r2SCAN predicts that Hf₆TiMnPd₄ in I4mm (+4.5% shear deformation between [110] and [001]) (remark: not the ground state; doubtful) has a D(E) averaged from about 0.4 eV below to about 0.4 eV above EF of 0.688 states/eV per atom, a degree of spin polarisation around EF of 5.02 % and a largest local magnetic moment (spin contribution) of 3.643 Bohr magnetons.
r2SCAN+rVV10 predicts that WNbRe2Te8 in Imm2 (remark: doubtful: the average over energy may be far from the value at the Fermi level itself, and can even change the other way) has a D(E) averaged from about 0.4 eV below to about 0.4 eV above EF of 0.537 states/eV per atom.
HSE06 predicts that In₃AsSb₂ in P-3m1 (ε_[0001] = +1.6%, uniaxial) has a D(E) averaged from about 0.4 eV below to about 0.4 eV above EF of 0.430 states/eV per atom.
MS2 predicts that HfZrSbAs in P6₃mc has a D(E) averaged from about 0.4 eV below to about 0.4 eV above EF of 0.287 states/eV per atom.
v2-sregTM gives Pt₄SeS₅Te₂ in P1 a D(E) averaged from about 0.4 eV below to about 0.4 eV above EF of 0.226 states/eV per atom.
LAK gives TiWNi₂Si₂ in P2₁/m (7.5 GPa) a D(E) averaged from about 0.4 eV below to about 0.4 eV above EF of 0.567 states/eV per atom.
LDA gives Ir₂AuCu₂₁ in P2/m a D(E) averaged from about 0.4 eV below to about 0.4 eV above EF of 0.451 states/eV per atom.
PBEsol predicts that Hf₄NbS₈Te₂ in P3m1 has a D(E) averaged from about 0.4 eV below to about 0.4 eV above EF of 0.304 states/eV per atom.
r2SCAN+rVV10 gives C₁₈H₁₂CuS₁₂ in P-1 (+1.5% biaxial strain parallel to (010), zero out-of-plane strain) a D(E) averaged from about 0.4 eV below to about 0.4 eV above EF of 0.140 states/eV per atom, a strain energy of 1.129 meV atom⁻¹ and a half-trace of the in-plane stress tensor (compression negative) of 0.858 GPa.
HSE06 predicts that LuPdAl in Pnma (+1.5% uniaxial strain along [001]) has a D(E) averaged from about 0.4 eV below to about 0.4 eV above EF of 0.348 states/eV per atom, a strain energy of 1.055 meV atom⁻¹ and an applied uniaxial stress (σ > 0 for tension) of 1.091 GPa.
PBEsol gives CuSn2Sb3 in Cc (at 2 GPa) a D(E) averaged from about 0.4 eV below to about 0.4 eV above EF of 0.164 states/eV per atom.
r2SCAN gives InCuS in R-3m (remark: doubtful: the average over energy may be far from the value at the Fermi level itself, and can even change the other way) a D(E) averaged from about 0.4 eV below to about 0.4 eV above EF of 0.244 states/eV per atom.
r2SCAN+rVV10 predicts that Ge₃Sc₂Se₂Te₄ in R3m has a D(E) averaged from about 0.4 eV below to about 0.4 eV above EF of 0.190 states/eV per atom.
OFR2 predicts that TaSn₄S₈Se₂ in P3m1 has a D(E) averaged from about 0.4 eV below to about 0.4 eV above EF of 0.175 states/eV per atom.
BEEF-vdW gives Fe₂Al₃Ga in Fd-3m a D(E) averaged from about 0.4 eV below to about 0.4 eV above EF of 0.726 states/eV per atom.
r2SCAN gives Ti₂TaNbCo₄Al₄ in Cm (biaxially strained by +1.5% in the (001) plane) a D(E) averaged from about 0.4 eV below to about 0.4 eV above EF of 0.691 states/eV per atom, a strain energy of 5.328 meV atom⁻¹ and a half-trace of the in-plane stress tensor (compression negative) of 4.003 GPa.
rev-vdW-DF2 gives Sn₄S₆SeTe in P3m1 a D(E) averaged from about 0.4 eV below to about 0.4 eV above EF of 0.199 states/eV per atom.
r2SCAN+rVV10 gives Sn4Zn4S7Se in P3m1 (on the lattice of Pb4Zn4S7Se) a D(E) averaged from about 0.4 eV below to about 0.4 eV above EF of 0.218 states/eV per atom.
r2SCAN predicts that Sr₄V₃O₁₀ in I4/mmm (remark: not the ground state) has a D(E) averaged from about 0.4 eV below to about 0.4 eV above EF of 0.302 states/eV per atom, a degree of spin polarisation around EF of 90.66 % and a largest local magnetic moment (spin contribution) of 1.046 Bohr magnetons.
PBEsol predicts that Y4CoCuPd in P2/m has a D(E) averaged from about 0.4 eV below to about 0.4 eV above EF of 0.805 states/eV per atom, an isotropic shear modulus μ (Hill approximation) of 26.93 GPa, a Young's modulus (Voigt–Reuss–Hill average) of 71.85 GPa, a Voigt-Reuss-Hill Poisson ratio ν_VRH of 0.334, a speed of sound (longitudinal, polycrystalline) of 4.127 km s⁻¹ and a transverse wave speed cT in a polycrystalline solid of 2.060 km s⁻¹.
r2SCAN+rVV10+SOC predicts that Sr2YScCu4Zn4 in C2/m has a D(E) averaged from about 0.4 eV below to about 0.4 eV above EF of 0.707 states/eV per atom.
TM gives In₅BP₂As₄ in P4mm (remark: doubtful) a D(E) averaged from about 0.4 eV below to about 0.4 eV above EF of 0.391 states/eV per atom.
r2SCAN-L gives W₆Ni₇ in R-3m (biaxially strained by +1% in the (0001) plane) a D(E) averaged from about 0.4 eV below to about 0.4 eV above EF of 1.097 states/eV per atom.
r2SCAN predicts that AuSn₂Sb₃ in Cm (Cm-ordered) has a D(E) averaged from about 0.4 eV below to about 0.4 eV above EF of 0.254 states/eV per atom and a relative energy vs. Cc ordering of 16.75 meV atom⁻¹.